optB88-vdW//r2SCAN+rVV10 run on Si0.5Ge0.5(100)-(2×1), with one H on each dimer atom, reaction Ge-H* + AsH3 → Ge-AsH2* + H2, 1.22 nm² cell (remark: not checked against measurements; one random arrangement of the alloy) finished: energy of the adsorbed products relative to the separated reactants = -0.67 eV, ΔE, separated reactants → separated products = -0.61 eV, desorption energy of the gaseous by-product = 0.05 eV
HSE06 on r2SCAN+rVV10 geometries run on NaCl-type AlN with Lu substituting 25% of the cations, zero external stress, random alloy modelled by one Al36Lu12N48 SQS (remark: this method missed its lab check) finished: calculated energy band gap (counting any defect levels) = 3.05 eV
ωB97M-V//r2SCAN+rVV10 run on CoCl2(10-14) surface, reaction Co(hfac)* + Cl* + Hhfac(g) → Co(hfac)2* + HCl(g) at a top Co atom (originally bonded to 5 Cl), 1.49 nm² supercell (remark: not checked against measurements; crowded by its periodic images) finished: reaction energy for uptake of the ligand = 0.04 eV
PBEsol ΔSCF on r2SCAN+rVV10 geometries run on bare Si(100) in the p(2×2) buckled-dimer reconstruction, N atom (in C2H6N; bonded to 2 C, and to Si of the surface) of reacted SiH3(NMe2) (split into SiH3 (on Si) and C2H6N (on Si)), areal coverage of 0.85 per square nanometer (remark: its lab check passed, but had no case like this; other products may be lower) finished: N 1s core-level binding energy (CLBE, from the surface's pre-adsorption vacuum level, aligned to one measured peak) = 403.32 eV
DFT (r2SCAN) run on amorphous In-Zn-O with In:Zn = 5:1, O atom (neighbours In at 2.08 Å (which has 5 O), In at 2.12 Å (5 O), In at 2.24 Å (6 O), In at 2.27 Å (6 O); 3.43 Å from the defect) at an O vacancy (charge +2; the missing O was bonded to 4 In; nearest metals In at 2.3 Å, In at 2.5 Å, In at 2.6 Å, In at 2.7 Å and Zn at 3.2 Å) (remark: such values missed their lab check; a learned potential made the glass) finished: nuclear quadrupole coupling constant C_Q of ¹⁷O = 3.76 MHz, asymmetry parameter η of the electric field gradient tensor = 0.80
r2SCAN ΔSCF run on amorphous InGaZnO4 of low density (4.75 g/cm³), O atom (of a hydroxyl; neighbours In at 2.22 Å (which has 5 O), In at 2.27 Å (5 O), In at 2.33 Å (5 O); H at 0.980 Å; 0.98 Å from the defect) at an O vacancy holding two H (charge +2; as one H on metal and a hydroxyl; the missing O was bonded to 2 In, 1 Ga and 1 Zn; nearest metals Ga at 1.9 Å, In at 2.2 Å, In at 2.6 Å, Zn at 2.6 Å and Zn at 3.5 Å) (remark: a learned potential made the glass; without the cell's charged background, about 0.2 eV higher per unit of positive charge) finished: EB(O 1s) − ⟨EB(O 1s, defect-free film)⟩ = 1.88 eV
DD-PBE0 on HSE06 geometries run on monoclinic HfO2 in P21/c, Ru on Hf's site, charge -3, spin 1/2, about C1 symmetry, nucleus: Hf with 7 O at 2.07 to 2.33 Å and 1 Ru at 2.67 Å, 2.67 Å from the atom with the most spin (remark: this charge is never the stable one) finished: atomic spin population (Voronoi partitioning) = -0.017 electrons
r2SCAN with HSE06 band edges + a polaron self-interaction correction run on HfZrO4 in P21, Ge_{Zr}, ordered alloy (remark: the carriers may be the host's own; a charge may not be stable; the host's gap may be too narrow; the carriers probably lie mostly on the host's atoms) finished: charge-state transition level (2+/+) referenced to the VBM = 0.84 eV, charge-state transition level (2+/+) under the CBM = 4.86 eV
r2SCAN+rVV10 run on wurtzite AlN with In on 16.7% of the cation sites, stress-free, one quasi-random Al40In8N48 cell finished: volume per cation site = 22.22 Å^3, lattice constant ratio (c/a) = 1.608, u_avg (wurtzite internal parameter) = 0.3806
DFT (r2SCAN) run on In-Ga-Zn oxide (amorphous, 2:1:1 metal atomic ratio), In atom (bonded to 5 O at 2.04 to 2.23 Å), non-defective cell, melt-quench realization 1 (remark: such values missed their lab check, which had only other elements; a learned potential made the glass) finished: ¹¹⁵In quadrupolar coupling constant C_Q = 172 MHz, asymmetry parameter η of the electric field gradient tensor = 0.44
DFT (LDA) run on polar Pca2₁ phase of Hf0.5Zr0.5O2 with 6.25 cat.% Ga and compensating vacancies on 1.56% of O sites, (001) growth plane, -1% biaxial strain, disorder represented by a single quasi-random Hf15Zr15Ga2O63 supercell (remark: not checked against measurements) finished: average clamped static dielectric constant = 24.0, κ along the surface normal of the film (static, fixed strain) = 27.7, direction-averaged optical permittivity = 5.27, ε11^S (static, a = long axis) = 19.9, static dielectric constant along b at fixed strain = 24.3, low-frequency dielectric constant along [001], the polar axis, at constant strain = 27.7
DFT (r2SCAN) run on Cu self-diffusion along the coincidence interface of Cu(111) with N-terminated TiN(111), coincidence-site match of 4:3 surface cells, θ = 30°, TiN strain -2.4%, -2.4% (remark: this method missed its lab check; an idealized interface; may depend on the cell's width) finished: Cu vacancy migration energy along [-101] = 0.48 eV, Cu vacancy migration energy along [1-21] = 0.48 eV, migration energy of the Cu self-interstitial atom (SIA) in the [-101] direction = 0.08 eV, migration energy of the Cu self-interstitial atom (SIA) in the [1-21] direction = 0.08 eV
ωB97M-V//ωB97X-D3(BJ) run on gas-phase dissociative electron attachment e⁻ + SnMe(OMe)3 → Sn(OMe)3⁻ + CH3 (remark: not checked against measurements) finished: 0 K thermochemical threshold energy = -0.23 eV
scalar-relativistic r2SCAN run on pair of neutral As and Hf atoms in vacuum, lowest of the calculated electronic states finished: highest occupied orbital eigenvalue εH at 0.8 Å = -3.87 eV, highest occupied orbital eigenvalue εH at 0.9 Å = -4.16 eV, highest occupied orbital eigenvalue εH at 1 Å = -4.32 eV, highest occupied orbital eigenvalue εH at 1.1 Å = -4.27 eV, highest occupied orbital eigenvalue εH at 1.2 Å = -3.70 eV, highest occupied orbital eigenvalue εH at 1.3 Å = -4.06 eV
PBE0-D3(BJ) run on gas-phase reaction Ga(NMe2)3 + H2O → Ga(NMe2)2(OH) + HNMe2 (remark: not checked against measurements) finished: enthalpy of reaction at 298 K = -21.6 kJ/mol, entropy of reaction, ΔS_rxn (T = 298 K, P = 1 bar) = 41 J/(mol K)
optB88-vdW//rev-vdW-DF2 run on step in which adsorbed Al(CH3)2Cl2 and adsorbed Rh(PF3)2 react to give adsorbed Rh(CH3)(PF3)2 and adsorbed Al(CH3)Cl2 on Al/Rh-terminated RhAl(110) (remark: the same calculation in rev-vdW-DF2 missed its lab check) finished: ΔE‡ from the separately adsorbed reactants = 1.48 eV
r2SCAN+rVV10 run on HfF4(100), reaction Hf(OCH3)3* + F* + CH3OH(g) → Hf(OCH3)4* + HF(g) at a top Hf atom (originally bonded to 6 F), 1.52 nm² cell (remark: not checked against measurements; a state may be metastable) finished: reaction energy for uptake of the ligand = 0.59 eV
ωB97M-V//PBE0-D3(BJ) run on gas-phase reaction V(OMe)4 → VH(OMe)3 + HCHO (remark: not checked against measurements) finished: enthalpy of reaction at 298 K = 215.2 kJ/mol, ΔGr at 298 K and 1 bar = 163 kJ/mol, ΔGr at 500 K and 1 bar = 126 kJ/mol, ΔGr at 700 K and 1 bar = 90 kJ/mol
RPBE//rev-vdW-DF2 run on the reaction CH2OH* → CHOH* + H* on Mo/N-terminated β-Mo2N(001) (remark: the program warned about an electronic state) finished: transition-state energy relative to the adsorbed reactant = 0.87 eV
rev-vdW-DF2//r2SCAN+rVV10 run on clean Mo(110) surface, reaction Hf(NMe2)4 → Hf(NMe2)3* + NMe2* (Hf(NMe2)4 = tetrakis(dimethylamido)hafnium) at a full inhibitor layer of ethanol (bound by EtOH → C2H5O* + ½ H2; 5.9 per nm²), less one molecule per cell,, surface cell area 1.54 nm² (remark: not checked against measurements; a product has no bond to the surface, and might desorb; the inhibitors move aside, over an unknown barrier; the reference layer relaxed to a lower form) finished: energy of the adsorbed products relative to the separated reactants = 1.43 eV
r2SCAN+rVV10//rev-vdW-DF2 run on loss of one H atom from adsorbed CH3C(C)CH3 to the Ru(10-15) surface, leaving CH3C(C)CH2* and H* (remark: not checked against measurements) finished: ΔrE for separately adsorbed species = -0.73 eV
PBEsol on rescaled r2SCAN geometries run on Rh in Fm-3m, free-standing (110) slab, 0.67 nm thick,, 5 layers of atoms, upper face decorated with ordered oxygen adatoms (9.8 nm⁻²), J ∥ [1-10], T = 300 K (remark: not checked against measurements; functionals differ widely on its moments) finished: ballistic conductance per unit width = 13.0 G₀/nm, area-specific ballistic conductance G_bal/A = 1.50 ×10¹⁵ S/m², ballistic conductance per unit area relative to bulk = 0.647, electrical conductivity normalized to the bulk value for the same constant relaxation time = 0.355, ballistic conductance ratio G/G_clean (same crystallographic direction) = 0.808
r2SCAN-D4//ωB97X-D3(BJ) run on the gas-phase dissociative electron attachment e⁻ + Ru(CO)3(PF3) → Ru(CO)3 + PF3⁻ (remark: not checked against measurements) finished: 0 K thermochemical threshold energy = 1.93 eV
PBE0-D3(BJ)//ωB97X-D3(BJ) run on the gas-phase dissociative ionization e⁻ + InMe3 → InMe2⁺ + CH3 + 2 e⁻ (remark: not checked against measurements) finished: 0 K thermochemical threshold energy = 8.41 eV